1. CaAl2ZrO6 (R32, No. 155): PBEsol directionally averaged hole effective mass (harmonic mean) 0.972 m0
2. AlB3N4 (Imm2, No. 44): HSE06@PBE calculated min. direct gap 4.432 eV